DFT results

We ran DFT-r2SCAN on La₃BiO₆ (space group R-3) (remark: the crystal is unstable) and found that its reaction energy for O₂ evolution is 3.90 eV per molecule.

When NaBiO2 (space group C2/c) is calculated with DFT-r2SCAN, the reaction energy for O₂ evolution is 4.54 eV per molecule and the mass of O₂ liberated in step 1 per unit mass of starting material is 6.1 %.

We ran DFT-r2SCAN on Ag₂GeTeO₆ (space group R3) (species: O2) and found that its reaction energy for O₂ evolution is 1.55 eV per molecule and its mass of O₂ liberated in step 1 per unit mass of starting material is 4.3 %.

When CaCu₂O₄ (space group I4₁/a) is calculated with DFT-r2SCAN, the reaction energy for O₂ evolution is 1.76 eV per molecule and the mass of O₂ liberated in step 1 per unit mass of starting material is 6.9 %.

We ran DFT-r2SCAN on BiScO4 (space group P2/c) (remark: the crystal is unstable) and found that its reaction energy for O₂ evolution is -0.49 eV per molecule.

When Sr₄Mn₃O₁₀ (space group Cmce) is calculated with r2SCAN+U (remark: the crystal is unstable), the reaction energy for O₂ evolution is 3.86 eV per molecule.